Formula & System & Functional & Remark & QTAIM charge of H [e] \\
\hline
H_O (one H on an O site) in amorphous In-Ga-Zn oxide with In:Ga:Zn = 2:3:1 & Zn–H–In bridge in charge state 0, Zn–H 1.72 Å, H–In 1.93 Å, min. H···O separation 2.43 Å & DFT (r2SCAN) & a learned potential made the glass & -0.44 \\